Computed values

According to r2SCAN+D3, C15 HfV2 in Fd-3m has a formation energy of 0.1 eV per atom.